Calculated properties

Formula; Symmetry; Case; Method; Result
LaSrSbTe; R3m; V_Sr defect, growth conditions giving the lowest defect formation energy; r2SCAN+rVV10 with HSE06 band edges; defect formation energy E^f for a mid-gap Fermi level 2.28 eV
IrPTe; Pbca; O_P defect; r2SCAN with HSE06 band edges; "number of unpaired electrons in the +1 charge state 0.00; number of unpaired electrons in the 0 charge state 1; number of unpaired electrons in the -1 charge state 0.00"
Hf3Se2; I4/mmm; -; r2SCAN+rVV10; "area-normalized exfoliation energy 31.6 meV/Å^2; E_exfoliation 79 meV per atom; N(EF) of the monolayer 0.27 per eV per atom; work function of the layer 3.95 eV; geometric thickness of one layer (without vdW radii) 5.72 Å"
PtAgTeO6; C2/c; (112) surface, 2 O termination above 2 O and PtTe, from the bulk band edges; HSE06; E_vac − E_VBM 7.42 eV